With PBE, we obtain for Lu$_{3}$O$_{4}$Br in Cmcm a formation energy per atom of -3.2 eV/atom.

With PBE, we obtain for AuAgF$_{7}$ in Imma a ρ of 4.37 g/cm³, an energy above the convex hull of competing phases of 5 meV/atom and an atomization energy per atom of 2.53 eV/atom.

Calculations on LuZrBi in I4/mmm with r2SCAN yield a V/N of 26 Å^3/atom.

Calculations on FeCoIr2 in P4/mmm with r2SCAN+rVV10 yield a magnetization M of 0.0 Bohr magnetons per atom.